We ran r2SCAN on hexagonal WRe3C2 [P-6m2, No. 187] and found that its bulk modulus is 408 GPa.

We ran r²SCAN+rVV10 on trigonal RbNa2Al4Ti6N13 [P3m1, No. 156] and found that its Young's modulus is 254 GPa.

We ran HSEsol on HgInGaSnP4 [I-4] and found that its calculated band gap is 1.2 eV.

When tetragonal Ta19O20 [I41/amd, No. 141] is calculated with r2SCAN, the magnetic moment is 0.0 μB per atom.

When hexagonal KV3S6 (0001) [P-62m, No. 189] is calculated with r2SCAN, the surface energy is 0.3 J/m².

We ran r2SCAN on cubic Sr2Ge (111) [Fm-3m, No. 225] (remark: on (111), C next to Sr, H to Ge and Sr) and found that its barrier to splitting gaseous CH4 in r2SCAN is 1.2 eV, its barrier to splitting adsorbed CH4 in r2SCAN is 1.32 eV and its transition-state energy for splitting CH4 in r2SCAN is 1.20 eV.

When Ru4Si7 [R3] is calculated with r2SCAN, the bulk modulus is 162 GPa.

We ran r2SCAN on monoclinic Tl3CaCdTa3O14 (010) [C2/c, No. 15] (remark: a learned potential puts a cut that couldn't be used 0.20 J/m² lower) and found that its semilocal ionisation energy is 6.94 eV and its semilocal electron affinity is 5.10 eV.